We ran DD-r2SCAN on an aluminum substitutional adjacent to an indium substitutional (Al_Ge–In_Ge) in diamond-cubic Ge (net spin 0 μB at charge 0 and 1 μB at charge -1) (remark: the pair isn't bound at some charges) and found that its mass-weighted atomic displacement between the relaxed 0 and -1 charge states is 1.48 amu^½ Å and its maximum atomic displacement between charge states 0 and -1 is 0.08 Å.

We ran HSE on a boron substitutional adjacent to the iron interstitial (B_Si–Fe_i) in diamond cubic Si in Fd-3m, cubic (net spin 4 μB at charge +1 and 3 μB at charge 0) and found that its mass-weighted atomic displacement between the relaxed +1 and 0 charge states is 1.15 amu^½ Å and its maximum atomic displacement between charge states +1 and 0 is 0.09 Å.

When aluminum substituting for silicon adjacent to zirconium substituting for silicon (Al_Si–Zr_Si) in α-quartz SiO2 in P3_221, trigonal (net spin 1 μB at charge 0 and 0 μB at charge -1) is calculated with HISS (remark: the pair isn't bound at some charges), the mass-weighted atomic displacement between the relaxed 0 and -1 charge states is 3.28 amu^½ Å and the maximum atomic displacement between charge states 0 and -1 is 0.36 Å.

When gallium substituting for aluminum adjacent to the hydrogen interstitial (Ga_Al–H_i) in sapphire (Al2O3) (net spin 1 μB at charge -2 and 0 μB at charge -3, in a metastable form at charge -3) is calculated with HISS (remark: the pair isn't bound at some charges), the mass-weighted atomic displacement between the relaxed -2 and -3 charge states is 1.68 amu^½ Å and the maximum atomic displacement between charge states -2 and -3 is 0.13 Å.

When carbon substituting for arsenic adjacent to an arsenic vacancy (C_As–V_As) in zinc-blende GaAs in F-43m, cubic (net spin 1 μB at charge +1 and 0 μB at charge 0) is calculated with DD-r2SCAN (remark: one charge is never the lowest (negative U)), the mass-weighted atomic displacement between the relaxed +1 and 0 charge states is 9.22 amu^½ Å and the maximum atomic displacement between charge states +1 and 0 is 0.81 Å.

We ran HSE on Mo on Ge's site in rutile GeO2 in P42/mnm (net spin 0 μB at charge +2 and 1 μB at charge +1) and found that its mass-weighted atomic displacement between the relaxed +2 and +1 charge states is 2.15 amu^½ Å and its maximum atomic displacement between charge states +2 and +1 is 0.11 Å.

We ran DD-r2SCAN on Mg on In's site next to a vacancy of In in bixbyite In2O3 in Ia-3 (on the In site with 6 O neighbours at a mean 2.18 Å and the In site with 6 O neighbours at a mean 2.19 Å, net spin 4 μB at charge +2 and 3 μB at charge +1) (remark: the same atoms are lower as another defect) and found that its mass-weighted atomic displacement between the relaxed +2 and +1 charge states is 3.04 amu^½ Å and its maximum atomic displacement between charge states +2 and +1 is 0.17 Å.

We ran DD-r2SCAN on the ruthenium interstitial (Ru_i) in 4H-SiC (net spin 1 μB at charge -1 and 0 μB at charge -2) and found that its mass-weighted atomic displacement between the relaxed -1 and -2 charge states is 2.91 amu^½ Å and its maximum atomic displacement between charge states -1 and -2 is 0.32 Å.